formula  space group  theory  result
YCo4In  F-43m  DFT-r2SCAN  mean Bader charge on yttrium atoms 1.54 e; mean Bader charge on cobalt atoms -0.40 e; mean Bader charge on indium atoms 0.04 e
Ce3ON2  Immm  DFT-r2SCAN  mean Bader charge on cerium atoms 1.67 e; mean Bader charge on oxygen atoms -1.43 e; mean Bader charge on nitrogen atoms -1.79 e